First-principles data

Crystal & Space group & Case & Functional & Remark & Result & measured \\
\hline
ZnO & F4̄3m, #216 & - & PBEsol & - & cell length a 4.549 Å; crystallographic density D_x 5.744 g cm⁻³; nearest-neighbor distance averaged over all atoms 1.970 Å; mean bond length at the Zn site for 4-fold coordination 1.970 Å & a = 4.463 Å (zinc blende); ZnO (P63mc): density 5.606 g/cm³ (bulk) \\
rhombohedral ZnIn2S4 & R3m & Sb substituting for S (next to 3 In), 6.25% Sb & r2SCAN+D3(BJ) & doubtful: the moment doesn't fit the electron count, so bands are partly filled on this k-mesh & total spin moment per cell 0.780 μB; max. atomic spin moment m_s 0.128 μB & - \\
CsCl-type SiRu & Pm3̄m, #221 & vanadium atom occupying a silicon lattice site, 1 in 16 & MACE-MPA-0 (machine-learned potential) & - & ΔE_sub 0.17 eV & - \\
ordered Hf₀.₁₂₅Ti₀.₈₇₅Si & Pm, #6 & Zr_Ti (site 7 of 7), 1 in 14 & PBE & - & ΔE_sub -0.12 eV & - \\